DFT results

We ran r2SCAN+U on Mn4Ni2Zn3O12 in #15 and found that its saturation magnetization is 0.54 T.
When Eu2CaAsBr3 in #123 is calculated with r2SCAN+rVV10, the saturation magnetization is 0.75 T and the electron spin polarisation at εF is 100 %.